First-principles data

formula  symmetry  case  functional  result  measured
K2MgHfSe4  P2/m  -  HSE06  calculated band gap 1.79 eV  -
barium thiosilicate  Pnma  -  r²SCAN+rVV10  density 3.83 g/cm³; energy above competing phases 15 meV/atom; cohesive energy 4.99 eV/atom  density = 3.93 g/cm³ (orthorhombic, X-ray density)
IrYbSb  Pnma  -  r2SCAN  formation energy -0.87 eV/atom  -
Tc3La4O12  R-3  -  r2SCAN  calculated least direct gap 1.73 eV  -
CoB  I41/amd  -  r2SCAN  shear modulus 162 GPa; Young's modulus 414 GPa  -
CsCdScSe3  Cmcm  -  r²SCAN+rVV10  calculated least direct gap 2.02 eV  -
HfFeO3  Cmcm  -  r²SCAN+U  density 9.00 g/cm³; energy above competing phases 54 meV/atom  -
USbS  P4/nmm  -  PBEsol  density 9.91 g/cm³; states at Fermi level 1.98 per eV per atom  -
Bi2CaNa2O5  P1  -  HSE06  calculated least direct gap 2.96 eV  -
FeMn2WB4  Pm  -  r2SCAN  net magnetic moment 0.95 μB/atom  -
magnesium sulfate  Pnma  -  DD-r²SCANH  calculated band gap 10.57 eV  -
IrNi4Hf  F-43m  -  r2SCAN  density 13.49 g/cm³; energy above competing phases -1 meV/atom; cohesive energy 5.76 eV/atom; states at Fermi level 0.63 per eV per atom  -
Fe(SO4)F  C2/c  -  r2SCAN  formation energy -1.72 eV/atom  -
LaPtZnSi2  I4mm  -  r2SCAN  net magnetic moment 0.00 μB/atom  -
Mo3Fe2Cs12O18  Cm  -  r²SCAN+U  net magnetic moment 0.00 μB/atom  -
AgCs2Cl4  Cmce  -  HSEsol  formation energy -1.45 eV/atom  -
Sr2TlSbO6  P21/c  -  r2SCAN  density 7.08 g/cm³; energy above competing phases -24 meV/atom; cohesive energy 4.66 eV/atom  -
Cs4HgSb2  R-3m  -  r²SCAN+rVV10  volume 53.5 Å³/atom  -
SrK2Te2  P-3m1  -  r²SCAN+rVV10  volume 40.1 Å³/atom  -
BaCa2MgSi2O8  P-3  -  r2SCAN  shear modulus 66 GPa; Young's modulus 166 GPa  -
MgSiF6  R-3  -  an optimally tuned hybrid  calculated band gap 14.44 eV  -
ZnCd5Ca2Ba  C2/m  -  r2SCAN  density 5.74 g/cm³; energy above competing phases 29 meV/atom; cohesive energy 1.78 eV/atom; states at Fermi level 0.56 per eV per atom  -
HfCu3NaS4  P-43m  -  r2SCAN  volume 20.9 Å³/atom  -
Y2SiBr2  R-3m  -  r²SCAN+rVV10  net magnetic moment 0.00 μB/atom  -
trirutile Fe2LiF6  P42nm  -  r²SCAN+U  mean voltage with Li down to 1.5 V 2.71 V; capacity for Li down to 1.5 V 576 mAh/g; change of volume with Li down to 1.5 V 17 %  -
MnMgY2O6  P21/c  -  PBE  formation energy -2.88 eV/atom  -
RbScCl3  P63/mmc  -  r²SCAN+rVV10  formation energy -2.32 eV/atom  -
CdMg5S6  Cm  -  r²SCANh  calculated least direct gap 4.12 eV; density 2.56 g/cm³; energy above competing phases 27 meV/atom  -
ordered CuSe1.5S0.5  P21  -  r2SCAN  formation energy -0.13 eV/atom  -
Fe2CuNaS4  Pmn21  -  r2SCAN  volume 20.2 Å³/atom  -
TiPO3F3  P-1  spin-restricted  r²SCAN+rVV10  formation energy -3.07 eV/atom  -
NbTi4O5  C2/m  -  r2SCAN  formation energy -2.64 eV/atom  -